At the rev-vdW-DF2 level, the elementary step CH₃NC(CH₃)NCH* + O* → CH₃NC(CH₃)NC* + OH* on Ru(101̄5) (remark: this method missed its lab check) shows an activation barrier with respect to the separately adsorbed reactants of 1.33 eV. At the optB88-vdW//rev-vdW-DF2 level, the elementary step C₂H₅* + O* → CH₃CH* + OH* on Mo(111) (remark: the same calculation in rev-vdW-DF2 missed its lab check) shows an activation barrier with respect to the separately adsorbed reactants of 1.18 eV.